crystal; symmetry; case; theory; net magnetic moment μ [μB/atom]
manganese selenide; P-3m1; -2% isotropic strain within the (0001) plane; LDA+U; 0.0
Mn6Si3Ge; R3m; at 12 GPa; DFT (r2SCAN); 0.9
Hf5Fe4Ga; P4/mmm; -; DFT (r2SCAN); 0.2
RhAg3Pd2; P4/mmm; -; TPSS; 0.1